Calculated properties

1. F-terminated amorphous HfO$_2$ (6.7 F nm⁻²), surface Hf atom (bonded to 3 O and 3 F, and to O of the adsorbate; 2.7 Å below the adsorbate-free surface's top heavy atom) beside intact adsorbed acetic acid, surface concentration Γ = 0.84 nm⁻²: HSE06 ΔSCF on r²SCAN+rVV10 geometries (remark: its lab check passed, but had no case like this; one small patch, and a learned potential made the glass; the surface is metastable, as it has a lower form; its calibration, in a metal, may not carry over; at best metastable, as a reacted form is lower; a bond of the surface opens; less sure for a transition metal in a compound) E$_B$(Hf 4f7/2) (adsorbate-free surface E$_{vac}$ = 0, calibrated to one experimental line) 22.60 eV